Calculated properties

bare GaSb(110), etch step CH3Cl(g) → CH3 (on 1 Sb) + Cl (on 1 Ga) (CH3Cl breaking its C-Cl bond), 1.58 nm² cell
functional: HSE06-D3(BJ)//r2SCAN+rVV10
remark: its k-points omit Γ, so the gap may be too wide
calculated E<sub>g</sub> of the thin slab before reaction, surface states included: 1.67 eV
E<sub>HOMO</sub> − E<sub>vac</sub> of the slab before reaction: -5.24 eV
lowest unoccupied level of the slab relative to the vacuum level before reaction: -3.57 eV
calculated thin-slab band gap including surface states at the transition state: 1.63 eV
calculated post-reaction thin-slab bandgap (products adsorbed, surface states included): 1.59 eV

reactant adduct in the vapor-phase protolysis step In(CH<sub>3</sub>)<sub>3</sub> + PH<sub>3</sub> → In(CH<sub>3</sub>)<sub>2</sub>(PH<sub>2</sub>) + CH<sub>4</sub>, multiplicity = 1
functional: PW6B95-D3(BJ)//ωB97X-D3(BJ)
remark: not checked against measurements
enthalpy change from the free reactants at 298 K: -24.9 kJ mol⁻¹

gaseous GeCl4(NH3), name: amminetetrachlorogermanium
functional: binary-encounter-Bethe (BEB) theory on G0W0 levels//ωB97X-D3(BJ)
remark: not checked against measurements
electron energy at the peak of the ionisation cross section: 68 eV

MgF<sub>2</sub>(110), ligand transfer F* + AlCl2(CH3) → Cl* + AlFCl(CH3), which hands Cl to a top Mg atom (originally bonded to 5 F), 1.58 nm² surface cell
functional: ωB97M-V//r2SCAN+rVV10
remark: not checked against measurements; the ligand ends on another atom
reaction energy from the most strongly bound state found to the separated products: 2.51 eV

hydroxylated (-111) surface of monoclinic HfO<sub>2</sub> (2.3 terminal OH/nm², 2.3 bridging OH/nm², 2.3 H<sub>2</sub>O/nm²), O atom (bonded to H and C; donating an H bond to O) of intact adsorbed HCOOH, surface coverage 0.76 nm⁻²
functional: r2SCAN+rVV10
remark: at best metastable, as a reacted form is lower
bond length d(O-H): 1.11 Å
bond length d(O-C): 1.27 Å
H-to-acceptor separation in the H bond donated to oxygen: 1.34 Å
height above the topmost non-hydrogen atom of the adsorbate-free surface: 1.0 Å

6-cation-layer (01-11) free-standing slab of La<sub>2</sub>O<sub>3</sub> in the hexagonal P-3m1 phase, indexed with a = 3.9 Å, b = 3.9 Å, c = 6.1 Å, (2×1) slab, each surface with 8 adsorbed H<sub>2</sub>O per 55 Å²
functional: one-shot HSE06 on r2SCAN+rVV10 orbitals and geometries
remark: this method missed its lab check; some molecules are loosely bound and turn easily; sensitive to the arrangement of H; the k-mesh can miss a band edge
mean bulk-based ionization potential (IP) of the top and bottom surfaces: 5.88 eV

Si, Pt<sub>Si</sub>-Sb<sub>Si</sub> complex, charge 0, spin 1/2, about Cs symmetry, nucleus: Sb with 3 Si at 2.52 to 2.53 Å and 1 Pt at 2.55 Å, part of the defect, 2.55 Å from the atom with the most spin
functional: HSE06
¹²¹Sb NQCC: 311 MHz
nuclear quadrupole coupling asymmetry η: 0.04
Voronoi spin population of the atom: 0.014 electrons
l = 0 projected spin population in the atom's PAW sphere: -0.002 electrons
l = 1 component of the spin population in the atom's PAW sphere: -0.004 electrons
d-projected spin magnetization within the atom's PAW sphere: 0.007 electrons

amorphous gallium-zinc oxide (1:1 Ga:Zn), O atom (bonded to 2 Ga and 1 Zn; 2.92 Å from the defect) at an O vacancy with one H 2.5 Å away (charge -1; as H on metal; the missing O was bonded to 1 Ga and 2 Zn; the metals nearest to the vacant site are Ga at 1.6 Å, Zn at 1.7 Å, Zn at 2.2 Å, Ga at 2.9 Å and Ga at 3.3 Å)
functional: r2SCAN
remark: not checked against measurements; a learned potential made the glass; metals trap two of the electrons; without the cell's charged background, about 0.2 eV higher per unit of positive charge; with the core hole its sign may differ
initial-state O 1s binding energy relative to the average for oxygen in the defect-free film: 0.15 eV
defect-induced initial-state shift in the O 1s binding energy of the same atom: 0.04 eV